amorphous SiO2 with 4.1 × 10¹⁴ F atoms/cm², reaction Mo(CO)6 → Mo(CO)5* + CO, supercell area of 1.45 nm² | r2SCAN+rVV10 (remark: one patch of a glass that a learned potential made; the saddle may be that of another motion; the slab has a lower form) | Bader partial charge on the reacting F atom in the transition-state structure: -0.87 e | Bader partial charge on the reacting Mo atom in the transition-state structure: 1.41 e | Bader partial charge on the reacting C atom in the transition-state structure: 1.19 e